Y6PtO12 [R-3] | DFT-r2SCAN | states at the Fermi level per eV per atom of its element (Y 4d): 0.025 | states at the Fermi level per eV per atom of its element (Pt 5d): 1.23 | states at the Fermi level per eV per atom of its element (O 2p): 0.21
V4FePt5 [P4/mmm] | DFT-r2SCAN | resistivity times mean free path along worst axis: 34.6 ×10⁻¹⁶ Ω m²
C16H15BrN2O2 [P21] | r2SCAN+rVV10 | field gradient Vzz (Br): 74.2 ×10²¹ V/m² | field gradient's asymmetry (Br): 0.12 | quadrupole coupling size (Br): 554 MHz | highest NQR line (Br): 278 MHz
K6InTe4Cl [P63mc] | r2SCAN+rVV10 | elastic constant (C11): 36.8 GPa | elastic constant (C12): 12.7 GPa | elastic constant (C13): 10.2 GPa | elastic constant (C33): 17.9 GPa | elastic constant (C44): 10.1 GPa
Zr4CuSb7 [P4bm], 121Sb Mössbauer effect | DFT-r2SCAN | mean isomer shift against InSb: 0.42 mm/s
K2Th(BO3)2 [R-3m] | r2SCAN shifted to the HSE06 gap | onset of direct absorption at 1 per μm: 6.99 eV | calculated onset above band gap: 1.44 eV | onset of direct absorption at 10 per μm: 7.19 eV | direct absorption at 589 nm: 0.00 per μm | efficiency of an ideal solar cell 0.5 μm thick by direct absorption: 0.0 %
Ac(OH)S [P3m1] | DFT-HSE06 | calculated least direct gap: 2.99 eV | calculated band gap with spin-orbit coupling: 2.88 eV | calculated least direct gap with spin-orbit coupling: 2.88 eV
K2Fe(AsO4)2 [P-3] | r2SCAN+U | largest spin moment within a sphere: 3.51 μB
La5Au [Cm] | DFT-r2SCAN | net magnetic moment: 0.03 μB/atom
SrIrGa3Al [Pmma] | DFT-r2SCAN | mean interband ε2 from 800 to 2500 nm: 16
Fe2Ni7 [P-62m] | DFT-r2SCAN | formation energy: -0.01 eV/atom
MoMnIrGe [F-43m] | DFT-r2SCAN | interband ε2 (3 eV): 24 | interband ε2 (5 eV): 12
Ca2Ru3Ir2B4 [Fmmm] | DFT-r2SCAN | reflectance (450 nm): 37 % | reflectance (550 nm): 37 % | reflectance (633 nm): 47 % | reflectance (650 nm): 49 %
Sc5Ag4Ga [P4/mmm] | DFT-r2SCAN | electrons per atom (filled shells, Ga 4p): 2.6 | band centre from the Fermi level (filled shells, Ga 4p): -2.41 eV
Fe5P6TeO24 [P1] | r2SCAN+U | bulk over shear modulus: 2.81 | longitudinal sound speed: 6.78 km/s | transverse sound speed: 3.33 km/s | mean sound speed: 3.74 km/s | Debye temperature: 482 K | minimum lattice thermal conductivity: 1.4 W/(m K)
PdAuV2S4 [P-3m1] | DFT-HSE06 | calculated band gap: 0.00 eV
V2MoSiO6 [P1] | r2SCAN+U | net magnetic moment: 0.20 μB/atom
Na2Mn(SO4)2 [C2/c] | r2SCAN+U | mean Bader charge (Na): 0.91 e | mean Bader charge (Mn): 1.65 e | mean Bader charge (S): 4.08 e | mean Bader charge (O): -1.45 e
CaMnIn4O8 [R3m] | r2SCAN+U | states at the Fermi level: 0.040 per eV per atom
La2Rh4Sn3Sb [P-4m2], 119Sn Mössbauer effect | DFT-r2SCAN | mean isomer shift against CaSnO3 or SnO2: 1.68 mm/s
CsRu(SO4)2 [R-3] | r2SCAN shifted to the HSE06 gap | refractive index at 589 nm (across c): 1.79 | refractive index at 589 nm (along c): 1.75
MgTiIrAl [F-43m] | DFT-r2SCAN | volume: 15.0 Å³/atom
C28H30N4NiO8 [P-1] | r2SCAN+rVV10 | electrons per atom (filled shells, C 2p): 2.7 | band centre from the valence band top (filled shells, C 2p): -5.36 eV | electrons per atom (filled shells, O 2p): 4.8 | band centre from the valence band top (filled shells, O 2p): -4.08 eV
La3Ni3Ir [Cmcm] | DFT-r2SCAN | electrons per atom (filled shells, Ir 5d): 8.0 | band centre from the Fermi level (filled shells, Ir 5d): -2.69 eV